Computed values

Calculations on the (010) surface of Sr3Al2Ge2 (Immm) (4.8 Å film) with r²SCAN+rVV10 yield a work function of 2.69 eV.
With SG4, we obtain for the (101) surface plane of Sr$_2$PdIn$_2$Sn$_4$ intermetallic (I4/mmm, No. 139) (22.7 Å thick film) a work function of 3.66 eV.
Calculations on the (100) surface of TiAgIn (C2/m) (14.3 Å film) with r²SCAN yield a work function of 4.09 eV.
With HSEsol, we obtain for the (11$\bar{2}$0) surface plane of Ru$_2$CoCu intermetallic (P$\bar{6}$m2, No. 187) (6.5 Å thick film) (remark: doubtful) a work function of 4.35 eV.